* OH-bearing amorphous InGaZnO$_{4}$ in reconstructed form, with HF added at 5.2 per nm², recoil ejection of Zn(OH2) from the surface, E$_{recoil}$ = 14.45 eV applied to Zn(OH$_{2}$) as a whole, directed along the outward surface normal, 2 Zn-O and 2 Zn-F surface bonds, Zn 2.09 Å below the topmost atom, 1.16 nm² cell, 0 K, single trajectory: r²SCAN molecular dynamics (remark: may be off, as the trajectory didn't conserve energy well; a learned potential made the glass) ΔPE at 8.8 fs 0.56 eV, ΔPE at 17.8 fs 1.73 eV, ΔPE at 28.3 fs 3.45 eV, ΔPE at 38.8 fs 5.49 eV, ΔPE at 52.3 fs 7.74 eV, ΔPE at 68.8 fs 9.20 eV
* additional Br atom in a-Ti$_{37}$Al$_{27}$C$_{36}$, mean across simulation boxes, uncorrected for zero-point motion: r²SCAN (remark: not checked against measurements; a most stable site has a host atom moved to another place, and a lower one may have been missed; a site's energy may be too low, if the glass itself settled; the glass itself settled at a site, which makes this unsure; a learned potential made the glass) energy change per atom on dissolving from Br$_{2}$ gas into the most stable site -0.12 eV
* gas-phase formation of MoO$_{2}$(SiHCl$_{2}$)I and HI from MoO$_{2}$I$_{2}$ and SiH$_{2}$Cl$_{2}$ by silylation: ωB97X-D3(BJ) (remark: a species has a lower, rearranged form) Δ$_{r}$S(298 K, 1 bar) -8.8 J/(mol K), zero-point energy correction to the reaction enthalpy -8.7 kJ mol⁻¹
* unmodified molybdenum (110), ordered monolayer of the phosphonic acid C11H26NO3P (R-PO(OH)2 → RPO3H* + ½ H2, R = 11-aminoundecyl): r²SCAN+rVV10 on rev-vdW-DF2 geometries (remark: not checked against measurements; a small difference, which magnifies errors) energy change per molecule added on taking the packing density from 3.58 to 4.09 per nm² (negative if energy is released) -4.3 eV, energy change per molecule added on taking the packing density from 4.09 to 4.77 per nm² (negative if energy is released) -5.1 eV
* antipolar orthorhombic (Pbca) Hf0.5Zr0.5O2 with Sr on 3.12% of the cation sites and compensating vacancies on 1.56% of the O sites, clamped to the polar phase's (001) plane at +3% biaxial strain, in its own lowest orientation, one quasi-random Zr16Hf15SrO63 cell: HSE06 on r²SCAN+rVV10 geometries (remark: not checked against measurements) energy relative to the polar orthorhombic Pca2_1 film -22.3 meV per formula unit
* single adsorbed molybdenum atom on (111)-oriented platinum strained 3% in biaxial tension: transition-state theory on RPBE with PBEsol's prefactor (remark: not checked against measurements) rate constant k$_{hop}$(25 °C) per path, easiest direction 610 s⁻¹, rate constant k$_{hop}$(100 °C) per path, easiest direction 61000 s⁻¹, rate constant k$_{hop}$(250 °C) per path, easiest direction 1.2e+07 s⁻¹, rate constant k$_{hop}$(400 °C) per path, easiest direction 2.1e+08 s⁻¹
* bare Ru(0001), surface Ru atom (bonded to 9 Ru, and to 2 C and Ru of the adsorbate; 0.1 Å above the adsorbate-free surface's top heavy atom) beside intact adsorbed (benzene)(1,3-cyclohexadiene)ruthenium, coverage 0.99 per nm²: PBEsol ΔSCF on r²SCAN+rVV10 geometries (remark: its lab check passed, but had no case like this; partly dissociated, with a bond stretched by over 18%) Ru 3d5/2 core-level shift with respect to the substrate line -0.29 eV
* gas-phase formation of Rh(CH$_{2}$CHCH$_{2}$)$_{2}$(SiCl$_{3}$) and SiCl$_{3}$CH$_{2}$CHCH$_{2}$ from Rh(CH$_{2}$CHCH$_{2}$)$_{3}$ and Si$_{2}$Cl$_{6}$ by silylation: ωB97X-D3(BJ) Δ$_{r}$S(298 K, 1 bar) 23.2 J/(mol K), zero-point energy correction to the reaction enthalpy -0.9 kJ mol⁻¹
* TiSi2 (Cmcm), Zr migration by the vacancy mechanism, on Ti's site, paired with a vacancy of Ti, axes a < c < b: PBEsol on r²SCAN geometries (remark: not checked against measurements) impurity–vacancy binding energy (positive if attractive) 0.06 eV
* ZrO$_{2}$:Nd (Pca2₁, 6.25% cation-site substitution, 1.56% of O sites vacant for charge balance), ε$_{biax}$ = -2%, (111) film, one Zr$_{30}$Nd$_{2}$O$_{63}$ SQS, monodomain, axes: 1 long, 3 along P (P = 0 in fluorite): LDA (remark: not checked against measurements; functionals disagree widely) effective d$_{33}$ of a film clamped by its substrate, along the film normal -3.56 pm/V
* β-Si$_{3}$N$_{4}$(0001) with a mixed termination of 6.0 NH$_{2}$ nm⁻² and 6.0 NH nm⁻², etch step (*N)2(*NH)Si(OCH3) + HF(g) + H2O(g) → (*N)2SiF(OCH3)···*NH2 + H2O(g) (HF adding across the Si-N back bond (to *NH), with H2O as the proton's relay), simulation box with 1.50 nm² in-plane area: r²SCAN+rVV10 ZPE correction to E$_{a}$ (adsorbed state → TS) 0.03 eV, ZPE correction to the coadsorption energy of both molecules before reaction 0.16 eV
* clean (100) surface of NiO, etch step *OH + *OH → *O + H2O(g) (H2O forming from OH and a neighbouring OH; once the site has reacted with 2 HBr), periodic surface cell, 1.38 nm² in area: HSE06-D3(BJ)//r²SCAN+rVV10 (remark: not checked against measurements; no Hubbard U; other bonds change too; the initial surface may have a lower form) ΔE$_{rxn}$ including desorption of the products 1.20 eV
* Ti-substituted HfO$_{2}$ (monoclinic, P21/c) with a Ti cation fraction of 12.5%, lattice-matched to the polar phase's (111) plane under 0% biaxial strain, own minimum-energy orientation, cation disorder from a single Hf$_{28}$Ti$_{4}$O$_{64}$ SQS: r²SCAN (remark: not checked against measurements; the monoclinic phase is strongly distorted) energy relative to the polar orthorhombic Pca2_1 film -2.2 meV per formula unit
* OsAl (Pm-3m): PBEsol on rescaled r²SCAN geometries (remark: not checked against measurements) bulk ballistic G/A along [110] (T = 300 K) 1.37 ×10¹⁵ S/m²
* single Ir-for-Ti substitution 4.2 Å under the Al-terminated (110) face of γ-phase TiAl, reference cell for Miller indices: 4 atoms: RPBE on rescaled rev-vdW-DF2 geometries (remark: the same calculation in rev-vdW-DF2 missed its lab check on pure metals) substitution energy of Ir for Ti relative to bulk Ir and bulk Ti -0.52 eV
* bixbyite In$_{2}$O$_{3}$ (Ia-3, #206), molybdenum–vacancy defect pair ($\mathrm{Mo_{In}}$–$\mathrm{Va_{In}}$), charge +1, spin 1/2, on the In site with 6 O at a mean 2.18 Å and the In site with 6 O at a mean 2.19 Å, about C1 symmetry, nucleus: In with 6 O at 2.07 to 2.30 Å, 2.3 Å from the atom with the most spin: DD-PBE0 on HSE06 geometries (remark: this charge is never the stable one) quadrupolar coupling constant C$_{Q}$ of ¹¹⁵In 106 MHz, integrated spin magnetization in the atom's Voronoi volume -0.006 electrons